{"compound": "Be2HgS4Zn (010)", "space_group": "Cm, No. 8", "system": "t_film = 5.5 Å", "method": "HSEsol", "electron affinity [eV]": 3.53}
{"compound": "ZrTa2SiC4", "space_group": "P3m1", "system": "Hf substituting for Zr, 1 in 4", "method": "SCAN+rVV10", "density of states within about 0.4 eV of the Fermi level [states/eV per atom]": 0.419}